Calculated properties

PBEsol gives a Ru<sub>Al</sub> center in alpha-Al<sub>2</sub>O<sub>3</sub> in R-3c (charge state -1) a radial distance R of the 6 nearest O atoms from Ru of 2.06 Å and a spring constant along the Ru–O axis for each of the 6 nearest O atoms of 11.8 eV/Å².
r2SCAN with HSE06 band edges gives a Sc<sub>Hf</sub> center in HfO<sub>2</sub> in Pca2<sub>1</sub> (Δμ<sub>i</sub> = 0 for all elements, relative to the elemental phases) (remark: not checked against measurements) a defect formation energy at mid-gap of 0.62 eV and a q minimizing the formation energy E<sub>f</sub>(q) at E<sub>F</sub> = E<sub>g</sub>/2 above the VBM of -1 e.
r²SCAN gives a Ru<sub>W</sub> center in WO<sub>3</sub> in P2<sub>1</sub>/c a shortest Ru–O bond length, q = -1 of 1.80 Å, an off-center distance of the Ru dopant, charge state -1 of 0.12 Å, a shortest Ru–O bond length, q = -2 of 1.81 Å, an off-center distance of the Ru dopant, charge state -2 of 0.13 Å, a shortest Ru–O bond length, q = -4 of 1.92 Å and an off-center distance of the Ru dopant, charge state -4 of 0.19 Å.
optB88-vdW//rev-vdW-DF2 predicts that the SiF<sub>2</sub>N(CH<sub>3</sub>)<sub>2</sub>–NiSi(010) adsorption system (nickel/silicon surface termination, Miller indices in the b < a < c setting) (remark: the same calculation in rev-vdW-DF2 missed its lab check) has a formation energy relative to CH<sub>4</sub>(g), NH<sub>3</sub>(g), SiH<sub>4</sub>(g), HF(g) and H<sub>2</sub>(g) of -2.85 eV.
r²SCAN predicts that a Si vacancy with added 2 H near the interface of SiO2 on Si(001) (model 3) (3.4 angstroms inside the silicon from interface 1) (remark: one site in one model; one charge is only metastable; the same calculation in HSE06 missed its lab check) has a -1/-2 trap level above the silicon valence band edge of 1.03 eV.
r2SCAN+rVV10 gives SiMe3(NMe2) adsorbed on bare rutile SnO2(110) (molecularly adsorbed at 0.78 per nm²) (remark: at best metastable, as a reacted form is lower in r2SCAN+rVV10) a surface distortion energy of 0.56 eV, an adsorbate strain energy (distortion/interaction analysis) of 0.55 eV, an interaction energy between the deformed adsorbate and the deformed surface of -2.93 eV and a nonlocal dispersion component of E<sub>ads</sub> of -0.66 eV.
CCSD(T)//ωB97X-D3(BJ) predicts that the gas-phase dissociation WF → W + F (remark: not checked against measurements; a ground state's spin is unsure) has a bond dissociation energy D_0 of 5.34 eV.
HSE06 predicts that a vacant In site with 3 hydrogen atoms introduced, located close to where amorphous Al<sub>2</sub>O<sub>3</sub> meets the (001) face of bixbyite In<sub>2</sub>O<sub>3</sub> (site in bixbyite In<sub>2</sub>O<sub>3</sub>, depth 3.7 Å, origin at interface 1) (remark: one site in one model; not checked against measurements) has a reaction energy ΔE for passivation with a reservoir of H<sub>2</sub> molecules and the Fermi level in the middle of the bixbyite In<sub>2</sub>O<sub>3</sub> band gap (exothermic if ΔE < 0) of -8.06 eV.
r2SCAN on HSE06 geometries gives a N<sub>Ga</sub> center in GaN (charge +3, spin 1/2, about Cs symmetry, nucleus: N with 3 N at 1.30 to 1.39 Å, part of the defect, 2.92 Å from the atom with the most spin) a quadrupolar coupling constant C<sub>Q</sub> for nitrogen-14 of -0.96 MHz and a N↑ − N↓ in the atom's Voronoi cell of 0.012 electrons.
PBEsol predicts that a 6-atom Mo cluster on Ti(0001) (lowest form found, unreacted with the surface) (remark: the same calculation in r2SCAN+rVV10 missed its lab check; includes a change of the slab's own moment; rests on an intact structure that is metastable against reacting with the surface; the program warned about an electronic state; the slab's magnetism may be an artefact) has an energy released per atom when isolated adatoms aggregate into the cluster (positive if exothermic) of 0.68 eV and an adatom detachment energy (one atom, final state an isolated adatom) of 0.97 eV.
transition-state theory on ωB97M-V//PBE0-D3(BJ) gives the gas-phase reaction Zn(NEtMe)2 + H2O → Zn(NEtMe)(OH) + HNEtMe (remark: not checked against measurements; the saddle lies below the separated products; the reactants first form a complex; the barrier from the reactants' complex may be much higher) a common logarithm of the pseudo-unimolecular rate constant in s⁻¹ at 200 °C with the co-reactant at 100 Pa of 4.7, a common logarithm of the pseudo-unimolecular rate constant in s⁻¹ at 300 °C with the co-reactant at 100 Pa of 4.3 and a common logarithm of the pseudo-unimolecular rate constant in s⁻¹ at 400 °C with the co-reactant at 100 Pa of 4.0.
HISS predicts that an O vacancy near an interface of the HfO<sub>2</sub>/SiO<sub>2</sub>/Si(001) stack (4.5 Å into the amorphous HfO2 from interface 2, the first interface of SiO2 with HfO2, at a site bonded to 3 Hf, Fermi level at the VBM of Si, against O2 molecules) (remark: one site in one model; not checked against measurements) has a formation energy for a defect charge of 0 of 6.63 eV.
r2SCAN with spin–orbit coupling predicts that YAuGe in P6<sub>3</sub>mc (geometry optimized at the r²SCAN level) has a ballistic-limit conductance per cross-sectional area, current crossing the (0001) plane of 0.0347 ×10¹⁵ S/m², a ballistic-limit conductance per cross-sectional area, current crossing the (10-10) plane of 0.0597 ×10¹⁵ S/m², a ballistic-limit conductance per cross-sectional area, current crossing the (11-20) plane of 0.0599 ×10¹⁵ S/m² and a ballistic-limit conductance per cross-sectional area, current crossing the (10-11) plane of 0.0557 ×10¹⁵ S/m².
r²SCAN gives C interstitial at the Σ5 (210)[001] symmetric tilt grain boundary in CsCl-type RuAl (most stable interstitial segregation site, A = 1.19 nm² per solute atom) (remark: not checked against measurements) a segregation energy, E<sub>seg</sub>, with the solute at an interstitial site in bulk RuAl as reference (negative for attraction) of -0.61 eV.
RPBE//r2SCAN+rVV10 predicts that the ligand transfer O* + NbF5 → O-NbF4* + F*, which hands F to a top Cu atom (originally bonded to 1 O) on bare Cu2O(111) (1.24 nm² cell) (remark: not checked against measurements; its electronic state is in doubt; other bonds change too) has a reaction energy relative to the separated reactants, at the most favorable site found of -0.59 eV.
r2SCAN+rVV10 predicts that the reaction SnH4(g) + H* → SnH3* + H2(g) (exchange with a surface group; the two bonds swap partners) at a surface Ge atom on Ge(111):H (cell cross-section 1.25 nm² parallel to the surface) has a d(Sn–Ge) at the TS (bond formed) of 3.54 Å, a d(H–H) at the TS (bond formed) of 0.85 Å, a R(Sn-H) in the transition-state geometry, bond broken of 2.13 Å, a R(Ge-H) in the transition-state geometry, bond broken of 2.02 Å and a lower bound on the magnitude of the imaginary frequency at the transition state of 490 cm^-1.
PBE0-D3(BJ)//ωB97X-D3(BJ) gives the gas-phase dissociation LaCl2(OMe) → LaCl2 + OCH3 (remark: not checked against measurements) a bond dissociation energy D_0 of 4.77 eV.
r2SCAN+rVV10//rev-vdW-DF2 predicts that CH<sub>3</sub>C overlayer on Ru(10-15) (1.35 nm² of surface per periodic cell) has an adlayer formation energy per adsorbate at 10.3/nm², with gaseous CH<sub>4</sub> and H<sub>2</sub> as reference states of 1.56 eV, an adlayer formation energy per adsorbate at 11.1/nm², with gaseous CH<sub>4</sub> and H<sub>2</sub> as reference states of 1.71 eV and an adlayer formation energy per adsorbate at 11.8/nm², with gaseous CH<sub>4</sub> and H<sub>2</sub> as reference states of 1.89 eV.
RPBE on r2SCAN+rVV10 geometries predicts that one Pd adatom on unsupported monolayer 1H-MoS<sub>2</sub> with both S sites of one vertical column occupied by O (remark: the same calculation in r2SCAN+rVV10 missed its lab check) has a ΔE<sub>TS</sub> for atom permeation, referenced to the gas-phase atom of 4.13 eV and an energy relative to an adatom on the pristine sheet at the transition state for passing through of 5.66 eV.
HSE06 predicts that the P21/c monoclinic phase of ZrO<sub>2</sub> with La dopants on 6.25% of cation sites and Mo co-dopants on 3.12% (zero pressure, one Zr<sub>29</sub>La<sub>2</sub>MoO<sub>64</sub> SQS) (remark: not checked against measurements) has a short lattice constant of the pseudocubic cell of 5.189 Å, a b<sub>pc</sub> (a<sub>pc</sub> ≤ b<sub>pc</sub> ≤ c<sub>pc</sub>) of 5.200 Å and a pseudocubic long-axis length of 5.397 Å.
r²SCAN predicts that C at the Rh(111)/TiN(111) coincidence interface with N-terminated TiN (A = 1.00 nm² per solute, coincidence lattice of 16:13 surface meshes, azimuthal rotation 13.9°, TiN strained by -0.4% and -0.4%) (remark: this method missed its lab check; an idealized interface, with no sites tried inside the TiN; the host has moments that may be an artifact) has an effect of solute on work of separation, per solute atom, Rice-Wang (positive = cohesion-enhancing, negative = embrittling), TiN-side fracture surface carrying the solute of -0.07 eV and a ΔW<sub>sep</sub>/A, solute on the TiN fracture surface of -0.01 J/m^2.
r2SCAN-D4//ωB97X-D3(BJ) predicts that the gas-phase dissociative electron attachment e⁻ + ZnCl(OtBu) → Zn(OtBu)⁻ + Cl (remark: not checked against measurements) has a thermodynamic energy threshold E<sub>thr</sub> at 0 K of 2.85 eV.
rev-vdW-DF2 gives SiH<sub>3</sub>N(CH<sub>3</sub>)<sub>2</sub>* → SiH<sub>2</sub>N(CH<sub>3</sub>)<sub>2</sub>* + H* on the Si-terminated tetragonal WSi<sub>2</sub>(112) surface (remark: the saddle has no imaginary mode on a rigid slab) a breaking Si-H bond distance at the TS of 1.71 Å, a net Bader charge of the adsorbate at the transition state of -0.53 e and a zero-point energy contribution to the forward activation barrier of -0.09 eV.
HSE06 on r2SCAN+rVV10 geometries gives rocksalt-structured AlN with substitutional In at a cation fraction of 25% (zero pressure, one Al<sub>36</sub>In<sub>12</sub>N<sub>48</sub> SQS) (remark: the same calculation in r2SCAN+rVV10 missed its lab check) a relative energy with respect to the wurtzite phase of 537.3 meV per formula unit.